When Ge substituting for P (3-fold site) in Ca3Cu2Zn2P4 (space group P-3m1) (1 in 12) is calculated with PBEsol (remark: doubtful), the total spin magnetic moment of the cell is 0.207 μB and the largest local spin magnetic moment μ_spin is 0.019 μB.

When substitutional Na on the Ba site (Na(Ba)) (10-fold site) in Ba3SiO5 (space group I4/mcm) (substitution level 1/12) is calculated with HSEsol, the total spin magnetic moment of the cell is 1 μB.

When V substituting for Hf in HfSnPt2Se8 (space group P2/m) (1 in 4) is calculated with r2SCAN+D3(BJ) (remark: doubtful: the moment doesn't fit the electron count, so bands are partly filled on this k-mesh), the total spin magnetic moment of the cell is 1.262 μB and the largest local spin magnetic moment μ_spin is 1.815 μB.

We ran TASK on substitutional Mo on the Te site (Mo(Te)) in paratellurite (TeO2) (x_Mo = 12.5%) and found that its total spin magnetic moment of the cell is 2.001 μB and its largest local spin magnetic moment μ_spin is 1.774 μB.

When Bi substituting for Zr in ZrV2O7 (space group Pa-3) (1 in 4) is calculated with PBEsol (remark: doubtful: the moment doesn't fit the electron count, so bands are partly filled on this k-mesh), the total spin magnetic moment of the cell is 0.739 μB and the largest local spin magnetic moment μ_spin is 0.113 μB.

We ran r²SCAN on substitutional Si on the Sb site (Si(Sb)) in In3SbS6 (space group P21/m) (substitution level 1/4) and found that its total spin magnetic moment of the cell is 1 μB and its largest local spin magnetic moment μ_spin is 0.283 μB.

When the neutral Fr vacancy (V(Fr)) in Fr2AsOF5 (space group I4mm) (36-atom simulation cell) is calculated with r²SCAN, the total spin magnetic moment of the cell is 1 μB and the largest local spin magnetic moment μ_spin is 0.266 μB.

We ran PBEsol on substitutional Ag on the Fe site (Ag(Fe)) in Fe2P2O7 (space group C2/m) (substitution level 1/6) and found that its total spin magnetic moment of the cell is 21 μB and its largest local spin magnetic moment μ_spin is 3.749 μB.